Simulation summary

Formula & Case & Method & Energy of the slab's lowest unoccupied state relative to the vacuum level after reaction and removal of any gas-phase product [eV] \\
\hline
low-cristobalite SiO$_2$(101) carrying 2.4 TMS-capped sites (OSiMe3) and 2.4 OH per nm² & reaction O-H* + InMe3 → O-InMe2* + CH4 (first ligand exchange), 1.63 nm² supercell & HSE06-D3(BJ)//r2SCAN+rVV10 & -0.90 \\